First-principles data

## SiO2 [I41/amd]
revPBE+D3(BJ) results
energy relative to the rutile structure: 82.41 meV/atom